Ag2NiCl4 [Cmmm, No. 65]; r2SCAN+U; mean atomic volume: 23.0 Å^3/atom
Fe(OH)Cl [Cmc21, No. 36]; r2SCAN meta-GGA; largest local moment: 3.37 μB; saturation magnetisation μ_0M_s: 0.00 T; FM stabilisation energy against the most favourable competing order: -1 meV per magnetic atom
BaMgSi [P21/m, No. 11]; r2SCAN meta-GGA; density: 3.69 g/cm³; energy relative to the most stable decomposition products: 44 meV atom⁻¹; cohesive energy of the solid: 3.24 eV/atom [expt.: BaMgSi (anti-PbFCl type, P4/nmm): density 3.76 g/cm³ (from cell volume, X-ray)]
ErNi4Hg [F-43m, No. 216]; DFT (PBE) (remark: 4f moments left out); net magnetic moment μ: 0.00 μ_B/atom
BaYb2As2 [P-3m1]; r2SCAN meta-GGA; density: 6.52 g/cm³; energy relative to the most stable decomposition products: 27 meV atom⁻¹; cohesive energy of the solid: 3.73 eV/atom; N(E_F): 0.92 per eV per atom
Nb4Co5Sb5 [I-4, No. 82]; r2SCAN meta-GGA; computed energy gap: 1.18 eV
CsCuFeF6 [P21, No. 4]; r2SCAN+rVV10; largest local moment: 3.95 μB; saturation magnetisation μ_0M_s: 0.00 T; FM stabilisation energy against the most favourable competing order: -45 meV per magnetic atom
ordered FeGa0.75Al0.25O3 [Pm, No. 6]; r2SCAN+U; computed min. direct gap: 2.46 eV
Ni3Sn-type Ni3In, double counting: fixed, kelvin: 600; PBEsol+DMFT at 600 K with a fixed double counting; magnetic-ion contribution to the states at the poorer edge of the DMFT gap (0 if there is no gap or a wide band sets it): 0.0 %
YCoGa5 [P4/mmm, No. 123]; r2SCAN meta-GGA; rigidity modulus: 61.3 GPa; tensile modulus: 152 GPa
double perovskite Sr2ZnUO6; r2SCAN meta-GGA; density: 6.89 g/cm³; energy relative to the most stable decomposition products: 35 meV atom⁻¹; cohesive energy of the solid: 5.77 eV/atom
NaF(BF4) [P-1, No. 2]; r2SCAN meta-GGA; mean atomic volume: 14.6 Å^3/atom
Y2In3N5 [Cmc21, No. 36]; r2SCAN meta-GGA; net magnetic moment μ: 0.00 μ_B/atom
CaPt2In [Pmma, No. 51]; r2SCAN meta-GGA; enthalpy of formation: -0.79 eV/atom
In2CrS4 [I41/amd, No. 141]; r2SCAN meta-GGA; mean atomic volume: 21.7 Å^3/atom
TiVOsSi [F-43m, No. 216]; DFT (PBE); density: 9.44 g/cm³; cohesive energy of the solid: 6.40 eV/atom
InCrO3 [R3c, No. 161], start: HSE06; DFT (HSE06); energy gap E_g of the HSE06 starting point for one-shot GW: 3.43 eV
HfTiMoN [P4/nmm, No. 129]; r2SCAN meta-GGA; bulk modulus B_0: 220 GPa
Ti6CoGa2 [P-62m]; DFT (PBE); mean atomic volume: 16.0 Å^3/atom
CaP2N4 [P21, No. 4]; r2SCAN meta-GGA; net magnetic moment μ: 0.00 μ_B/atom
FeOsF8 [C2/m, No. 12]; r2SCAN+U; enthalpy of formation: -2.13 eV/atom
ordered Cs0.5Na0.5VO3 [P-1, No. 2]; r2SCAN meta-GGA; mean atomic volume: 17.4 Å^3/atom
Sr2Br3 [C2/m, No. 12]; HSEsol; computed energy gap: 0.77 eV
ZnVSiO4 [Imma, No. 74]; r2SCAN meta-GGA; density: 5.05 g/cm³; energy relative to the most stable decomposition products: 108 meV atom⁻¹; cohesive energy of the solid: 5.55 eV/atom